First-principles data

WN (tungsten mononitride) (space group P-3m1)
functional: DFT-PBEsol
average DOS within approximately ±0.4 eV of the Fermi level: 0.414 states/eV per atom

Cu3Au-type Pt3Mn, (111) face, film 4.5 angstroms in thickness
functional: DFT-r2SCAN
γ_surf: 1.8 J/m²

Ga3AlP4 (space group Amm2), neutral P vacancy (next to 1 Al and 3 Ga), 32-atom cell
functional: DFT-r2SCAN
remark: doubtful: the moment doesn't fit the electron count, so bands are partly filled on this k-mesh
total magnetization of the cell: 0.703 μ_B
max. atomic spin moment ms: 0.063 μ_B

WMoS3Se (space group P3m1), neutral interstitial Li, 24-atom supercell
functional: PBE+D3(BJ)
maximum host-atom displacement: 0.077 Å

Co3Cu2 (space group Immm)
functional: MACE-MPA-0 (machine-learned potential)
modulus of rigidity (Hill average): 80.53 GPa
VRH Young's modulus: 208.3 GPa
VRH Poisson's ratio: 0.293
longitudinal sound velocity vl (polycrystalline): 5.568 km/s
isotropic aggregate VS: 3.011 km/s
Debye temperature ΘD from the average sound velocity: 445.0 K

diamond (carbon), (111) face, H-capped slab of thickness 18.6 Å
functional: HSE06@PBE
ionization potential (IP): 4.0 eV

HfZrAs4 (space group Pmn21), (100) surface, 5.5 Å film
functional: DFT-PBE
remark: doubtful: it includes the strain energy of another functional's geometry
γ_surf: 1.2 J/m²

Pt2CuAl (space group P4/mmm), Pb substitutional on Pt, 1 out of 16
functional: DFT-PBE
average DOS within approximately ±0.4 eV of the Fermi level: 0.262 states/eV per atom